First-principles data

At the r2SCAN meta-GGA level, RbAgIrF6 (space group C2) shows a magnitude of ms(Ir) with SOC of 0.03 μ_B and a total spin magnetic moment with spin-orbit coupling of 0.05 μB per formula unit.

According to r2SCAN meta-GGA, Ca2IrO4 (space group Pbca) has a magnitude of ms(Ir) with SOC of 0.14 μ_B.

At the r2SCAN meta-GGA level, rhombohedral Ag6IrF12 (space group R-3) shows a magnitude of ms(Ir) with SOC of 0.10 μ_B and a total spin magnetic moment with spin-orbit coupling of 2.02 μB per formula unit.

At the r2SCAN meta-GGA level, monoclinic Sr2SnMoO6 (space group P21/c) shows a magnitude of ms(Mo) with SOC of 1.06 μ_B and a total spin magnetic moment with spin-orbit coupling of 2.00 μB per formula unit.